{"formula": "TlV3O8", "sg": "#11", "xc": "HSE06", "magnetic moment [μB per atom]": 0.00}
{"formula": "Fe5Co3", "sg": "#229", "xc": "r²SCAN", "largest atomic moment [μB]": 2.96, "magnetisation [T]": 2.43, "size of the spin polarisation at Fermi level [%]": 9, "lead of parallel spins over the best other order [meV per magnetic atom]": 217}
{"formula": "Hf4BN3", "sg": "#63", "xc": "r²SCAN", "formation energy [eV per atom]": -1.61}
{"formula": "CuHgSe2", "sg": "#122", "xc": "HSE06+D3", "magnetic moment [μB per atom]": 0.00}